Relaxed structures from a DFT study of Na on Mg's site in MgZn7Se8 (F-43m)

They can include metastable forms and reference structures, such as a clean host or a free molecule. Learned potentials proposed many of the starting structures, and made any amorphous part.

A periodic cell (Mg3NaSe32Zn28, charge -1), relaxed in r2SCAN:
64
Lattice="0 11.4043 0 -11.4043 0 0 0 0 11.4043" pbc="T T T"
Na 0 0.019 0.001
Zn -8.553 2.856 0.036
Zn -0.008 5.699 0.001
Zn -2.858 8.553 0.031
Zn -5.712 11.402 0.001
Se -4.277 1.427 1.425
Se -1.433 4.268 1.425
Se -9.981 7.132 1.426
Se -7.14 9.976 1.425
Se -9.886 1.521 1.524
Se -7.139 4.269 1.462
Se -4.264 7.145 1.465
Se -1.516 9.894 1.509
Zn -5.706 2.847 2.849
Zn -8.56 5.703 2.849
Zn -2.855 5.694 2.845
Zn -5.712 8.555 2.846
Zn -8.554 0.029 2.859
Zn -11.377 2.851 2.857
Zn -0.04 8.551 2.852
Zn -2.86 11.37 2.852
Se -1.432 1.429 4.269
Se -7.147 1.467 4.264
Se -9.941 4.261 4.263
Se -4.279 4.277 4.274
Se -7.13 7.13 4.274
Se -1.473 7.143 4.256
Se -4.267 9.937 4.259
Se -9.98 9.977 4.269
Mg -5.704 0.001 5.7
Zn -8.565 2.844 5.711
Zn -2.853 2.848 5.701
Zn -5.707 5.701 5.703
Mg -0.002 5.708 5.696
Zn -8.56 8.556 5.7
Zn -2.855 8.554 5.703
Zn -0.007 11.401 5.702
Se -9.984 1.425 7.135
Se -4.267 1.467 7.143
Se -7.133 4.276 7.127
Se -1.467 4.268 7.135
Se -9.94 7.143 7.145
Se -4.279 7.131 7.126
Se -7.146 9.942 7.141
Se -1.433 9.976 7.131
Zn -0.043 2.852 8.55
Zn -2.864 0.026 8.551
Zn -5.716 2.843 8.558
Zn -8.565 5.692 8.56
Zn -2.855 5.701 8.555
Zn -11.382 8.543 8.551
Zn -5.707 8.555 8.556
Zn -8.563 11.366 8.556
Se -1.53 1.516 9.884
Se -4.271 4.261 9.935
Se -7.153 7.144 9.935
Se -9.904 9.885 9.892
Se -7.142 1.426 9.977
Se -9.984 4.267 9.977
Se -1.434 7.131 9.974
Se -4.277 9.978 9.975
Zn -2.866 2.851 11.372
Mg -5.704 5.711 11.399
Zn -8.563 8.547 11.373

A periodic cell (Mg3NaSe32Zn28, charge +1), relaxed in r2SCAN with forces of up to 0.13 eV/Å left:
64
Lattice="0 11.4043 0 -11.4043 0 0 0 0 11.4043" pbc="T T T"
Zn -11.299 5.702 0.004
Zn -2.927 8.503 0.076
Zn -8.415 8.631 0.153
Se -9.658 0.856 0.846
Se -4.224 1.45 1.442
Se -7.231 4.167 1.448
Se -1.429 4.3 1.365
Se -9.945 7.175 1.429
Se -4.295 7.037 1.469
Se -6.859 9.907 1.5
Se -1.64 9.723 1.687
Zn -5.702 2.836 2.837
Zn -8.553 5.71 2.812
Zn -8.427 11.259 2.76
Zn -2.85 5.682 2.865
Zn -0.014 8.483 2.924
Zn -2.927 11.338 2.901
Zn -5.581 8.443 2.965
Zn -0.348 3.111 3.121
Se -7.236 1.454 4.161
Se -9.927 4.208 4.204
Se -9.944 9.978 4.229
Se -1.438 1.361 4.308
Se -4.29 4.265 4.264
Se -7.153 7.104 4.3
Se -1.468 7.098 4.307
Se -4.29 9.938 4.367
Mg -5.841 0.003 5.695
Zn -8.555 2.814 5.71
Zn -2.855 2.864 5.694
Mg -11.333 5.705 5.7
Zn -5.696 5.702 5.703
Zn -2.848 8.541 5.723
Zn -8.552 8.593 5.693
Zn -11.299 11.4 5.703
Se -4.299 1.466 7.042
Se -7.154 4.304 7.101
Se -1.464 4.311 7.097
Se -4.288 7.141 7.139
Se -1.429 10.042 7.108
Se -9.952 1.436 7.168
Se -9.926 7.201 7.197
Se -7.225 9.955 7.234
Zn -0.345 8.286 8.295
Zn -5.588 2.964 8.443
Zn -2.925 0.079 8.508
Zn -0.02 2.92 8.486
Zn -2.854 5.714 8.543
Zn -8.415 0.157 8.621
Zn -8.555 5.693 8.591
Zn -5.697 8.569 8.57
Se -1.621 1.67 9.74
Se -6.864 1.503 9.903
Se -4.296 4.362 9.94
Se -7.231 7.24 9.948
Se -9.952 4.236 9.97
Se -1.437 7.101 10.046
Se -4.22 9.964 9.957
Se -9.631 10.54 10.531
Zn -8.425 2.771 11.253
Zn -2.924 2.898 11.333
Zn -5.589 0.002 11.402
Mg -5.842 5.704 11.403
Na -0.691 11.349 11.373

A periodic cell (Mg7NaSe64Zn56, charge -1), relaxed in r2SCAN:
128
Lattice="-11.4043 0 11.4043 0 11.4043 11.4043 -11.4043 11.4043 0" pbc="T T T"
Mg -5.703 5.699 0.007
Na -11.402 11.406 0.003
Se -4.277 4.274 4.276
Se -7.13 7.127 4.275
Se -9.978 9.976 4.269
Se -12.833 12.831 4.269
Mg -5.702 0.004 5.702
Mg -11.398 5.7 5.701
Zn -5.705 5.702 5.702
Mg -0.007 5.7 5.703
Zn -8.564 8.562 5.694
Zn -11.406 11.405 5.685
Mg -5.701 11.394 5.703
Zn -14.249 14.248 5.695
Se -7.131 4.273 7.13
Se -4.277 7.126 7.129
Se -12.832 9.976 7.126
Se -9.979 12.829 7.124
Se -9.943 7.16 7.161
Se -7.164 9.94 7.162
Se -15.648 12.865 7.162
Se -12.869 15.644 7.162
Zn -8.552 11.408 8.55
Zn -8.563 5.695 8.562
Zn -11.409 8.55 8.55
Zn -5.697 8.562 8.561
Zn -14.259 11.402 8.551
Zn -17.116 14.247 8.561
Zn -11.403 14.258 8.551
Zn -14.249 17.114 8.561
Se -7.162 7.16 9.943
Se -9.945 9.944 9.944
Se -12.863 12.861 9.947
Se -15.646 15.644 9.941
Se -9.977 4.268 9.977
Se -12.831 7.123 9.979
Se -15.684 9.976 9.978
Se -4.271 9.975 9.977
Se -18.54 12.83 9.977
Se -7.126 12.829 9.978
Se -9.979 15.682 9.978
Se -12.833 18.537 9.977
Zn -11.406 5.684 11.405
Mg -5.7 5.701 11.397
Zn -14.26 8.551 11.402
Zn -8.552 8.55 11.407
Zn -17.126 11.404 11.405
Mg -11.404 11.401 11.404
Zn -5.687 11.404 11.405
Zn -19.956 14.259 11.439
Zn -14.259 14.257 11.408
Zn -8.553 14.258 11.401
Zn -11.407 17.123 11.404
Zn -14.256 19.96 11.437
Se -12.833 4.267 12.833
Se -9.979 7.123 12.831
Se -18.541 9.974 12.832
Se -7.127 9.976 12.832
Se -15.685 12.828 12.831
Se -4.271 12.83 12.832
Se -12.832 15.681 12.831
Se -9.979 18.537 12.831
Se -15.648 7.16 12.866
Se -12.865 9.943 12.864
Se -21.283 12.93 12.93
Se -9.947 12.861 12.863
Se -7.164 15.644 12.868
Se -18.544 15.668 12.87
Se -15.667 18.546 12.868
Se -12.929 21.286 12.927
Zn -14.249 5.695 14.247
Zn -17.116 8.561 14.246
Zn -5.697 14.247 14.248
Zn -8.563 17.114 14.246
Zn -11.403 8.55 14.258
Zn -19.956 11.439 14.257
Zn -14.259 11.408 14.258
Zn -8.553 11.402 14.258
Zn -22.775 14.258 14.257
Zn -17.111 14.262 14.261
Zn -11.41 14.257 14.258
Zn -19.952 17.104 14.26
Zn -14.261 17.113 14.261
Zn -17.103 19.954 14.26
Zn -11.439 19.959 14.255
Zn -14.257 22.776 14.255
Se -12.867 7.159 15.648
Se -15.647 9.938 15.645
Se -7.162 12.865 15.648
Se -9.942 15.644 15.646
Se -9.979 9.975 15.684
Se -12.832 12.828 15.685
Se -18.543 12.868 15.67
Se -21.342 15.668 15.668
Se -15.681 15.681 15.682
Se -18.531 18.531 15.682
Se -12.868 18.545 15.668
Se -15.667 21.343 15.666
Zn -14.248 8.561 17.113
Zn -11.406 11.403 17.124
Zn -8.563 14.246 17.114
Zn -19.952 14.26 17.102
Zn -14.261 14.261 17.111
Zn -17.107 17.107 17.107
Zn -19.954 19.954 17.111
Zn -14.261 19.953 17.102
Se -12.833 9.974 18.539
Se -9.979 12.829 18.54
Se -15.668 12.868 18.545
Se -18.532 15.68 18.532
Se -12.871 15.667 18.546
Se -21.345 18.545 18.545
Se -15.682 18.531 18.532
Se -18.547 21.343 18.547
Zn -14.257 11.438 19.957
Zn -17.103 14.26 19.952
Zn -11.44 14.257 19.957
Zn -19.954 17.112 19.953
Zn -14.261 17.104 19.952
Zn -22.777 19.957 19.957
Zn -17.113 19.953 19.953
Zn -19.959 22.775 19.957
Se -12.929 12.927 21.285
Se -15.668 15.666 21.343
Se -18.546 18.544 21.345
Se -21.287 21.284 21.284
Zn -14.258 14.256 22.774
Zn -19.96 19.958 22.775

A periodic cell (Mg3NaSe32Zn28, charge +1), relaxed in HSE06 with forces of up to 0.10 eV/Å left:
64
Lattice="0 11.4043 0 -11.4043 0 0 0 0 11.4043" pbc="T T T"
Zn -11.302 5.702 0.005
Zn -2.93 8.497 0.076
Zn -8.417 8.623 0.159
Se -9.664 0.845 0.838
Se -4.22 1.449 1.445
Se -7.231 4.17 1.445
Se -1.421 4.296 1.368
Se -9.949 7.168 1.432
Se -4.304 7.037 1.467
Se -6.865 9.916 1.491
Se -1.646 9.719 1.691
Zn -5.699 2.839 2.837
Zn -8.549 5.711 2.815
Zn -8.429 11.25 2.769
Zn -2.851 5.685 2.861
Zn -0.012 8.483 2.923
Zn -2.928 11.339 2.907
Zn -5.59 8.446 2.962
Zn -0.338 3.103 3.112
Se -7.231 1.452 4.165
Se -9.931 4.211 4.206
Se -9.95 9.974 4.237
Se -1.427 1.364 4.301
Se -4.288 4.266 4.265
Se -7.153 7.103 4.301
Se -1.461 7.095 4.311
Se -4.299 9.941 4.367
Mg -5.838 0.004 5.697
Zn -8.552 2.818 5.71
Zn -2.854 2.86 5.693
Mg -11.329 5.704 5.702
Zn -5.696 5.702 5.703
Zn -2.849 8.546 5.721
Zn -8.549 8.59 5.692
Zn -11.302 11.4 5.704
Se -4.303 1.467 7.042
Se -7.154 4.304 7.1
Se -1.461 4.311 7.096
Se -4.286 7.141 7.139
Se -1.421 10.04 7.112
Se -9.954 1.436 7.161
Se -9.929 7.2 7.194
Se -7.224 9.957 7.229
Zn -0.334 8.295 8.303
Zn -5.596 2.961 8.447
Zn -2.927 0.076 8.502
Zn -0.015 2.921 8.485
Zn -2.853 5.715 8.547
Zn -8.417 0.163 8.615
Zn -8.552 5.693 8.587
Zn -5.694 8.569 8.567
Se -1.628 1.677 9.733
Se -6.869 1.496 9.911
Se -4.299 4.363 9.94
Se -9.954 4.244 9.97
Se -1.427 7.108 10.044
Se -7.225 7.235 9.951
Se -4.215 9.96 9.958
Se -9.637 10.551 10.543
Zn -8.428 2.777 11.246
Zn -2.925 2.902 11.337
Zn -5.58 0.002 11.402
Mg -5.838 5.702 11.402
Na -0.71 11.342 11.363

A periodic cell (Mg3NaSe32Zn28, charge -1), relaxed in HSE06:
64
Lattice="0 11.4043 0 -11.4043 0 0 0 0 11.4043" pbc="T T T"
Na 0 0.019 0.001
Zn -8.553 2.856 0.036
Zn -0.008 5.699 0.001
Zn -2.858 8.553 0.031
Zn -5.712 11.402 0.001
Se -4.277 1.427 1.425
Se -1.433 4.268 1.425
Se -9.981 7.132 1.426
Se -7.14 9.976 1.425
Se -9.886 1.521 1.524
Se -7.139 4.269 1.462
Se -4.264 7.145 1.465
Se -1.516 9.894 1.509
Zn -5.706 2.847 2.849
Zn -8.56 5.703 2.849
Zn -2.855 5.694 2.845
Zn -5.712 8.555 2.846
Zn -8.554 0.029 2.859
Zn -11.377 2.851 2.857
Zn -0.04 8.551 2.852
Zn -2.86 11.37 2.852
Se -1.432 1.429 4.269
Se -7.147 1.467 4.264
Se -9.941 4.261 4.263
Se -4.279 4.277 4.274
Se -7.13 7.13 4.274
Se -1.473 7.143 4.256
Se -4.267 9.937 4.259
Se -9.98 9.977 4.269
Mg -5.704 0.001 5.7
Zn -8.565 2.844 5.711
Zn -2.853 2.848 5.701
Zn -5.707 5.701 5.703
Mg -0.002 5.708 5.696
Zn -8.56 8.556 5.7
Zn -2.855 8.554 5.703
Zn -0.007 11.401 5.702
Se -9.984 1.425 7.135
Se -4.267 1.467 7.143
Se -7.133 4.276 7.127
Se -1.467 4.268 7.135
Se -9.94 7.143 7.145
Se -4.279 7.131 7.126
Se -7.146 9.942 7.141
Se -1.433 9.976 7.131
Zn -0.043 2.852 8.55
Zn -2.864 0.026 8.551
Zn -5.716 2.843 8.558
Zn -8.565 5.692 8.56
Zn -2.855 5.701 8.555
Zn -11.382 8.543 8.551
Zn -5.707 8.555 8.556
Zn -8.563 11.366 8.556
Se -1.53 1.516 9.884
Se -4.271 4.261 9.935
Se -7.153 7.144 9.935
Se -9.904 9.885 9.892
Se -7.142 1.426 9.977
Se -9.984 4.267 9.977
Se -1.434 7.131 9.974
Se -4.277 9.978 9.975
Zn -2.866 2.851 11.372
Mg -5.704 5.711 11.399
Zn -8.563 8.547 11.373

A periodic cell (Mg3NaSe32Zn28, net moment 1 μB), relaxed in HSE06:
64
Lattice="0 11.4043 0 -11.4043 0 0 0 0 11.4043" pbc="T T T"
Zn -5.706 0.007 0.006
Zn -8.566 2.87 0.046
Mg -5.695 5.719 0.016
Zn -0.016 5.695 0.01
Zn -8.52 8.505 0.088
Zn -2.861 8.583 0.055
Se -4.286 1.436 1.431
Se -1.439 4.275 1.433
Se -10.004 7.129 1.445
Se -7.135 9.998 1.446
Se -9.902 1.51 1.511
Se -7.15 4.281 1.465
Se -4.262 7.166 1.475
Se -1.466 9.942 1.461
Zn -2.83 11.391 2.823
Zn -8.568 0.044 2.877
Zn 0.001 2.846 2.855
Zn -5.707 2.865 2.85
Zn -8.569 5.705 2.864
Zn -2.857 5.705 2.854
Zn -5.707 8.565 2.867
Zn -0.057 8.584 2.853
Se -4.244 9.963 4.236
Se -1.438 1.435 4.28
Se -7.153 1.485 4.264
Se -9.957 4.266 4.266
Se -4.286 4.292 4.279
Se -7.139 7.136 4.282
Se -1.477 7.166 4.257
Se -9.991 9.99 4.278
Mg -5.68 0.027 5.674
Zn -0.011 0.007 5.699
Zn -8.569 2.862 5.712
Zn -2.856 2.867 5.701
Zn -5.713 5.71 5.707
Mg -0.016 5.726 5.696
Zn -8.562 8.574 5.684
Zn -2.874 8.564 5.697
Se -9.996 1.441 7.133
Se -4.271 1.487 7.145
Se -7.144 4.294 7.135
Se -1.469 4.284 7.144
Se -4.286 7.135 7.131
Se -7.124 9.953 7.12
Se -1.458 10.001 7.126
Se -9.939 7.168 7.158
Zn -8.495 0.053 8.487
Zn -0.108 8.512 8.518
Zn -2.887 0.047 8.562
Zn -5.721 2.862 8.562
Zn -0.051 2.871 8.559
Zn -8.576 5.687 8.575
Zn -2.871 5.704 8.562
Zn -5.687 8.572 8.558
Se -9.74 9.725 9.727
Se -1.517 1.51 9.894
Se -4.272 4.262 9.949
Se -7.149 7.157 9.937
Se -7.141 1.439 9.99
Se -9.993 4.278 9.988
Se -1.455 7.128 10
Se -4.284 9.989 9.986
Na -11.277 11.351 11.267
Zn -2.861 2.845 11.395

A periodic cell (Mg3NaSe32Zn28, charge +1), relaxed in DD-RSH-CAM:
64
Lattice="0 11.4043 0 -11.4043 0 0 0 0 11.4043" pbc="T T T"
Zn -11.301 5.702 0.004
Zn -2.932 8.493 0.077
Zn -8.42 8.624 0.159
Se -9.693 0.84 0.833
Se -4.216 1.45 1.447
Se -7.227 4.175 1.44
Se -1.417 4.292 1.363
Se -9.95 7.17 1.43
Se -4.313 7.027 1.458
Se -6.86 9.914 1.493
Se -1.643 9.722 1.688
Zn -5.698 2.84 2.837
Zn -8.549 5.711 2.815
Zn -8.433 11.251 2.768
Zn -2.848 5.685 2.855
Zn -0.012 8.482 2.924
Zn -2.93 11.339 2.91
Zn -5.586 8.442 2.966
Zn -0.321 3.087 3.096
Se -7.229 1.448 4.169
Se -9.931 4.216 4.211
Se -9.951 9.976 4.235
Se -1.423 1.359 4.298
Se -4.283 4.265 4.265
Se -7.156 7.101 4.303
Se -1.455 7.088 4.318
Se -4.307 9.949 4.376
Mg -5.843 0.004 5.695
Zn -8.552 2.817 5.71
Zn -2.851 2.855 5.693
Mg -11.323 5.705 5.702
Zn -5.694 5.702 5.703
Zn -8.548 8.59 5.692
Zn -2.846 8.552 5.721
Zn -11.301 11.4 5.703
Se -4.312 1.458 7.033
Se -7.158 4.305 7.099
Se -1.454 4.319 7.088
Se -4.282 7.141 7.14
Se -1.417 10.045 7.117
Se -9.955 1.434 7.163
Se -9.929 7.194 7.19
Se -7.22 9.962 7.225
Zn -0.317 8.31 8.319
Zn -5.591 2.966 8.442
Zn -2.929 0.077 8.498
Zn -0.015 2.923 8.484
Zn -8.42 0.163 8.617
Zn -8.552 5.693 8.588
Zn -2.849 5.715 8.552
Zn -5.693 8.569 8.566
Se -1.626 1.675 9.735
Se -6.863 1.497 9.91
Se -4.307 4.371 9.95
Se -9.955 4.242 9.972
Se -1.423 7.112 10.049
Se -7.223 7.231 9.955
Se -4.21 9.959 9.957
Se -9.665 10.554 10.547
Zn -8.432 2.775 11.247
Zn -2.927 2.906 11.337
Zn -5.577 0.002 11.402
Mg -5.843 5.703 11.401
Na -0.722 11.343 11.362

A periodic cell (Mg3NaSe32Zn28, charge -1), relaxed in DD-RSH-CAM:
64
Lattice="0 11.4043 0 -11.4043 0 0 0 0 11.4043" pbc="T T T"
Na -11.403 0.02 0
Zn -8.552 2.857 0.034
Zn -0.008 5.699 0.002
Zn -2.857 8.554 0.029
Zn -5.712 11.401 0.002
Se -4.279 1.426 1.425
Se -1.433 4.268 1.425
Se -9.983 7.13 1.426
Se -7.14 9.976 1.425
Se -9.893 1.514 1.516
Se -7.131 4.277 1.454
Se -4.271 7.138 1.457
Se -1.508 9.902 1.501
Zn -5.704 2.848 2.848
Zn -8.558 5.705 2.848
Zn -2.855 5.692 2.846
Zn -5.714 8.555 2.846
Zn -8.554 0.027 2.859
Zn -11.379 2.851 2.858
Zn -0.038 8.552 2.85
Zn -2.858 11.371 2.851
Se -1.432 1.427 4.271
Se -7.139 1.46 4.271
Se -9.948 4.269 4.27
Se -4.281 4.276 4.276
Se -7.13 7.129 4.276
Se -1.465 7.136 4.264
Se -4.274 9.945 4.266
Se -9.982 9.977 4.271
Mg -5.703 0.002 5.699
Zn -8.565 2.844 5.713
Zn -2.852 2.849 5.699
Zn -5.707 5.701 5.703
Mg -0.001 5.709 5.695
Zn -8.559 8.557 5.699
Zn -2.855 8.554 5.705
Zn -0.008 11.401 5.703
Se -9.986 1.424 7.135
Se -4.274 1.46 7.135
Se -7.133 4.276 7.127
Se -1.459 4.276 7.127
Se -9.947 7.136 7.137
Se -4.281 7.129 7.126
Se -7.138 9.95 7.133
Se -1.433 9.976 7.131
Zn -0.041 2.853 8.548
Zn -2.864 0.024 8.551
Zn -5.718 2.842 8.559
Zn -8.565 5.689 8.56
Zn -2.854 5.703 8.554
Zn -11.385 8.543 8.551
Zn -5.705 8.556 8.555
Zn -8.562 11.368 8.555
Se -1.522 1.509 9.892
Se -4.278 4.269 9.943
Se -7.145 7.137 9.942
Se -9.911 9.893 9.899
Se -7.142 1.424 9.979
Se -9.985 4.267 9.979
Se -1.434 7.13 9.976
Se -4.279 9.977 9.976
Zn -2.866 2.85 11.374
Mg -5.703 5.712 11.398
Zn -8.563 8.547 11.375

A periodic cell (Mg3NaSe32Zn28, net moment 1 μB), relaxed in DD-RSH-CAM:
64
Lattice="0 11.4043 0 -11.4043 0 0 0 0 11.4043" pbc="T T T"
Zn -5.703 0.008 0.006
Zn -8.566 2.873 0.048
Mg -5.697 5.724 0.012
Zn -0.017 5.692 0.011
Zn -8.512 8.497 0.107
Zn -2.863 8.584 0.056
Se -4.286 1.436 1.433
Se -1.441 4.274 1.435
Se -1.455 9.95 1.45
Se -9.908 1.499 1.502
Se -7.143 4.29 1.458
Se -10.011 7.125 1.451
Se -4.269 7.16 1.469
Se -7.133 10.003 1.451
Zn -2.827 11.393 2.821
Zn -8.568 0.045 2.879
Zn 0.001 2.845 2.853
Zn -5.708 2.866 2.85
Zn -8.568 5.702 2.865
Zn -2.858 5.706 2.854
Zn -5.706 8.565 2.868
Zn -0.058 8.584 2.855
Se -4.249 9.971 4.24
Se -1.44 1.436 4.28
Se -7.148 1.478 4.271
Se -9.967 4.272 4.273
Se -4.285 4.291 4.279
Se -7.138 7.135 4.281
Se -1.47 7.16 4.264
Se -9.991 9.988 4.278
Mg -5.681 0.026 5.675
Zn -0.012 0.009 5.697
Zn -8.57 2.863 5.71
Zn -2.855 2.868 5.702
Zn -5.712 5.709 5.706
Mg -0.013 5.731 5.698
Zn -8.561 8.574 5.682
Zn -2.875 8.564 5.695
Se -10.002 1.444 7.132
Se -4.279 1.481 7.14
Se -7.144 4.293 7.135
Se -1.462 4.293 7.136
Se -4.285 7.134 7.13
Se -7.122 9.957 7.119
Se -1.463 10.006 7.124
Se -9.943 7.168 7.159
Zn -8.485 0.069 8.478
Zn -0.127 8.504 8.51
Zn -2.889 0.048 8.561
Zn -5.72 2.863 8.562
Zn -0.053 2.874 8.559
Zn -8.576 5.685 8.575
Zn -2.873 5.701 8.561
Zn -5.686 8.571 8.557
Se -9.724 9.709 9.713
Se -1.508 1.5 9.899
Se -7.152 7.159 9.941
Se -7.14 1.443 9.996
Se -9.993 4.277 9.988
Se -4.278 4.268 9.959
Se -1.461 7.124 10.007
Se -4.284 9.988 9.986
Na -11.272 11.348 11.262
Zn -2.859 2.844 11.396
